DFT results

Task: estimate the DFT-PBEsol result for As2 Ga7 P2 Sb3 (space group I-4m2).
Answer: elastic constant C44 46.93 GPa, Poisson's ratio (Hill average) 0.251, Vickers hardness (empirical estimate) 5.715 GPa, longitudinal speed of sound in a polycrystal 4.677 km/s, transverse speed of sound in a polycrystal 2.696 km/s and elastic Debye temperature 307.9 K

Q: What does r2SCANh give for Ge2 S1 Se3 (space group Cm) (-3.6% biaxial strain in the (001) plane)?
A: The calculated smallest direct gap is 1.935 eV.

Task: estimate the r2SCAN+D3(BJ) result for Br8 Hf1 Zr1 (space group P2).
Answer: highest zone-centre vibration of the computed cell 283.0 cm⁻¹ and energy of mixing from ZrBr4 and HfBr4 in the P2/c structure -0.090 meV/atom

Q: What does SevenNet-l3i5 (machine-learned potential) give for Au1 V1 (space group P2/m)?
A: The energy of formation is 0.09 eV/atom.

Q: What does PET-MAD-S 1.6 (machine-learned potential) give for BaSrMgTe3 (space group Cmcm)?
A: The lowest optical phonon at the zone centre (negative if imaginary) is 29.99 cm⁻¹.

Q: What does LMBJ give for Al6 As1 P3 Sb2 (space group P1)?
A: The mean electron mass is 0.37 m_e.

Q: What does DFT-PBEsol give for Cs4 Cu4 Se1 Te3 (space group Cm)?
A: The transverse speed of sound in a polycrystal is 1.074 km/s and the elastic Debye temperature is 105.6 K.

Task: estimate the hybrid DFT (HSE06) result for Ir1 Ta1 Zn1 (space group Imm2).
Answer: lowest optical phonon at the zone centre (negative if imaginary) 100.3 cm⁻¹